Simulation summary

Calculations on Sc6FeCu5 [Immm] with r²SCAN yield a density of states at the Fermi level of 0.77 per eV per atom.

Calculations on Sc2W4Ge3C3 [C2/c] with r²SCAN yield a density of states at the Fermi level of 0.43 per eV per atom.

Calculations on Li2Nd2Ge3 [Cmcm] with r²SCAN yield a density of states at the Fermi level of 0.17 per eV per atom.

With r²SCAN, we obtain for PdPtAuIn [Pmmm] a density of states at the Fermi level of 0.16 per eV per atom.

Calculations on Sr2RhIrGa4 [Amm2] with r²SCAN yield a density of states at the Fermi level of 0.47 per eV per atom.

Calculations on WAl5 [R-3c] with r²SCAN yield a density of states at the Fermi level of 0.24 per eV per atom.

With r²SCAN, we obtain for Mg6Pd2Ag [P-3m1] a density of states at the Fermi level of 0.34 per eV per atom.

Calculations on Y3Mg3Ag2Al [P-62m] with r²SCAN yield a density of states at the Fermi level of 0.65 per eV per atom.